Calculated properties

adsorbate-free Ir (111) facet, surface Ir atom (bonded to 9 Ir, and to Hf of the adsorbate; level with the adsorbate-free surface's top heavy atom; one of 2 alike) beside intact adsorbed Hf(NMe2)4, coverage 0.98 × 10¹⁴ cm⁻² by r2SCAN on r2SCAN+rVV10 geometries → Bader charge of Ir (ground state) -0.31 e, Bader charge of Ir (with the core hole, counting its charge) -0.44 e